Calculated properties

[RPBE ΔSCF on r2SCAN+rVV10 geometries] bare RuAl(110), surface Ru atom (bonded to 6 Al and 4 Ru, and to O and C of the adsorbate; 0.1 Å above the adsorbate-free surface's top heavy atom; one of 2 alike) beside reacted Cr(CO)6 (split into C5CrO5 (on Al and Ru) and CO (on Al and Ru)), coverage 1.00 per nm² (remark: its lab check passed, but had no case like this; other products may be lower): core-level Ru 3d5/2 binding-energy shift (relative to the substrate's own line) = 0.21 eV